Ni6Au3ZnCu2 (C2/m, No. 12) was studied in r²SCAN (remark: doubtful), where its formation energy equals 0.04 eV per atom.
Within r²SCAN, Sc2TiGa (P4/mmm, No. 123) is found to have a formation energy of -0.29 eV per atom.
Within GGA-PBEsol, ordered KI1.5Cl0.5 (P-1, No. 2) is found to have a formation energy of -1.23 eV per atom.
Within r²SCAN, Ti2PdAl3 (R-3m, No. 166) is found to have a formation energy of -0.62 eV per atom.
Within WC, lithium aluminum ditelluride (P3m1, No. 156) is found to have a formation energy of -0.59 eV per atom.
ordered Cu3In0.5Al0.5 (P-6m2, No. 187) was studied in PET-OMAD-S (machine-learned potential), where its formation energy equals -0.09 eV per atom.
Within GGA-PBEsol, ZrMo2Si6 (C222, No. 21) is found to have a formation energy of -0.57 eV per atom.
Within r2SCAN+rVV10+SOC, Pb2P2Te5 (P-3m1, No. 164) is found to have a formation energy of -0.01 eV per atom.
Within GAM, KAg3HfSe4 (P-43m, No. 215) is found to have a formation energy of -0.58 eV per atom.
Within HSE06, Ag2SiS3 (Cmc21, No. 36) is found to have a formation energy of -0.47 eV per atom.
Within MACE-MPA-0+D3(BJ) (machine-learned potential), Cu2In2SO3 (Cm, No. 8) (remark: doubtful: the cells may differ in a second way, such as a distortion that only some of them made, so their differences needn't come from the stated change) is found to have a formation energy of -0.99 eV per atom.
Within AM05, ZnAl4As4S (R3m) (remark: doubtful: it includes the strain energy of another functional's geometry) is found to have a formation energy of -0.46 eV per atom.
NbPd6Ga (P4/mmm, No. 123) was studied in WC (remark: doubtful: it includes the strain energy of another functional's geometry), where its formation energy equals -0.51 eV per atom.
Within GGA-PBEsol, Cd6S3Se2Te (P3m1) is found to have a formation energy of -0.55 eV per atom.
Within PET-OMat-S (machine-learned potential), Zr4N (Cmmm) is found to have a formation energy of -0.73 eV per atom.
Cs2NaInCl4 (P2/m, No. 10) was studied in r²SCAN, where its formation energy equals -1.83 eV per atom.
Within HSE06, SrNi2Si2N (I4/mmm, No. 139) is found to have a formation energy of -0.75 eV per atom.
Within r²SCAN, Sr2PdIn3 (Cm, No. 8) is found to have a formation energy of -0.65 eV per atom.
ordered Mg0.5Hg0.5S (I-42d, No. 122) was studied in GGA-PBEsol, where its formation energy equals -0.81 eV per atom.
Mo4C3 (I4/mmm) was studied in GGA-PBEsol, where its formation energy equals -0.07 eV per atom.
Within GGA-PBEsol, HfZrCu (P4/nmm, No. 129) is found to have a formation energy of -0.15 eV per atom.
Within LDA, HfSiC2 (R3m) is found to have a formation energy of 0.00 eV per atom.
Within HSE06, Mg3CuS3Se (Cm, No. 8) is found to have a formation energy of -1.09 eV per atom.
Within HSE06, CuHg2AlS4 (I-42m, No. 121) is found to have a formation energy of -0.57 eV per atom.
KLu2FeO6 (R-3, No. 148) was studied in SOGGA (remark: doubtful: it includes the strain energy of another functional's geometry), where its formation energy equals -2.29 eV per atom.
Within TPSS, Na2TlPS4 (I-42m, No. 121) (remark: doubtful: it includes the strain energy of another functional's geometry) is found to have a formation energy of -0.74 eV per atom.
Within r²SCAN, Ti4GeC2S (P-6m2, No. 187) is found to have a formation energy of -1.19 eV per atom.
ZrTi3N4 (I4/mmm) was studied in r²SCAN, where its formation energy equals -1.89 eV per atom.
In2GaAsSb2 (P3m1, No. 156) was studied in GGA-PBEsol, where its formation energy equals -0.11 eV per atom.
Ga5AlSb5As (P3m1, No. 156) was studied in PBEsol+D3, where its formation energy equals -0.14 eV per atom.
La2PtAu (P4/mmm, No. 123) was studied in PET-OMat-S (machine-learned potential), where its formation energy equals -0.93 eV per atom.
Al5N3P2 (R-3m, No. 166) was studied in optPBE-vdW, where its formation energy equals -0.67 eV per atom.